First-principles data

Al₂Cu₂NiPtTi₂ (space group No. 115) | r2SCAN | elastic stiffness constant C33 206.9 GPa | elastic stiffness constant C44 106.3 GPa | VRH Poisson's ratio 0.346 | polycrystalline P-wave velocity 5.564 km/s | aggregate shear-wave velocity V_S 2.702 km/s | θ_D from elastic constants 378.7 K
Sn₂BO₃Br (space group No. 150), at the lattice parameters of Pb₂BO₃Br | r2SCAN | elastic stiffness constant C33 31.75 GPa | elastic stiffness constant C44 10.25 GPa | VRH Poisson's ratio 0.286 | polycrystalline P-wave velocity 3.251 km/s | aggregate shear-wave velocity V_S 1.779 km/s | θ_D from elastic constants 214.4 K
Al₈Ru₂Ni₃Rh₃ (space group No. 123) | PBEsol | elastic stiffness constant C33 315.4 GPa | elastic stiffness constant C44 126.1 GPa | VRH Poisson's ratio 0.285 | polycrystalline P-wave velocity 6.708 km/s | aggregate shear-wave velocity V_S 3.677 km/s | θ_D from elastic constants 523.8 K
Zr₃Se₂Te₄ (space group No. 164) | rVV10 | elastic stiffness constant C33 43.37 GPa | elastic stiffness constant C44 13.45 GPa | VRH Poisson's ratio 0.236